{"formula": "α-cristobalite SiO2(101) slab with 4.9 OCH3 per nm² on its surface", "case": "one impact of a neutral 25 eV Ar atom, incident along the normal, aimed at a point 0.1 Å from the highest Si atom, on a line that passes 1.24 Å from H 1.9 Å above the top and 1.33 Å from C 0.8 Å above the top, slab at 0 K", "xc": "r2SCAN molecular dynamics", "remark": "one trajectory, not a mean", "greatest depth of the Ar (below the host's highest atom, negative above it) [Å]": 0.76, "closest approach of the projectile to any C atom [Å]": 2.06, "closest approach of the projectile to any H atom [Å]": 1.80, "closest approach of the projectile to any O atom [Å]": 1.75, "closest approach of the projectile to any Si atom [Å]": 2.37}